| compound | space group | system | theory | result |
|---|---|---|---|---|
| dinickel boride (Ni2B) | I4/mcm, no. 140 | (101)-oriented surface, 8.0 Å thick layer | PET-OMat-S (machine-learned potential) | surface energy 2.27 J/m2 |
| Mo1 Nb1 Se4 | P-6m2, no. 187 | W substitutional on Mo, site fraction 1/4 | rev-vdW-DF2 | density of states within about 0.4 eV of the Fermi level 0.403 states/eV per atom |
| Al2 C4 Hf3 Nb3 | P-3m1, no. 164 | Si substitutional on C (next to 6 Nb), site fraction 1/12 | PET-MAD-S 1.6 (machine-learned potential) | substitution energy 2.29 eV |
| Ga2 In1 O6 Sc1 | R3, no. 146 | - | HSE06 | calculated band gap 4.51 eV |